Within SevenNet-l3i5 (machine-learned potential), MgZn2O3 (space group Cm) is found to have a formation energy from the elements of -1.84 eV per atom.